Calculated properties

crystal	system	functional	remark	result
Mo(NH₃)(CO)₂ on Mo/N-terminated β-Mo₂N(001)	-	r²SCAN+rVV10//rev-vdW-DF2	the same calculation in rev-vdW-DF2 missed its lab check; the surface itself rearranges	formation energy (reference states: Mo(s), CH₄(g), H₂O(g), NH₃(g), H₂(g)) 1.35 eV
near-interfacial oxygen vacancy in the Al₂O₃/Si(001) system	4.3 Å into the amorphous Al2O3 from interface 1, the upper (001) face of Si against Al2O3, at a site bonded to 3 Al, Fermi level at the VBM of Si, against O2 molecules	r2SCAN	one site in one model; not checked against measurements	formation energy (q = 0) 6.62 eV
Rh(cyclo[C(CHCH3)CHCHCHCH]) adsorbed on Rh(111) precovered with 4.0 N per nm²	slab area 1.01 × 10⁻¹⁴ cm² per cell	optB88-vdW//rev-vdW-DF2	the same calculation in rev-vdW-DF2 missed its lab check on clean surfaces	ΔEf (vs. Rh(s), CH₄(g), H₂(g)) 6.27 eV
CH3C(CH)C(CH2)CH2 adsorbed on Ru(10-15)	-	r²SCAN+rVV10//rev-vdW-DF2	the same calculation in rev-vdW-DF2 missed its lab check	formation energy ΔEf with respect to gaseous CH₄ and H₂ 3.97 eV
Al(dmap)(CH3) adsorbed on Cu(111)	dmap: 1-dimethylamino-2-propoxide	r²SCAN+rVV10//rev-vdW-DF2	the same calculation in rev-vdW-DF2 missed its lab check	formation energy (reference states: Al(s), CH₄(g), H₂O(g), NH₃(g), H₂(g)) 2.75 eV
CH₂CC adsorbate on Mo(110)	-	RPBE//rev-vdW-DF2	the same calculation in rev-vdW-DF2 missed its lab check	formation energy ΔEf with respect to gaseous CH₄ and H₂ 3.28 eV
Hf(NH)Cl₃ on Hf/N-terminated HfN(100)	-	optB88-vdW//rev-vdW-DF2	the same calculation in rev-vdW-DF2 missed its lab check	E_form using solid Hf and HCl, NH₃ and H₂ gases as references -9.54 eV
N(CH3)2 adsorbed on Al/Ni-terminated NiAl(110)	-	RPBE//rev-vdW-DF2	the same calculation in rev-vdW-DF2 missed its lab check	formation energy (gas-phase references: CH₄, NH₃, H₂) 2.61 eV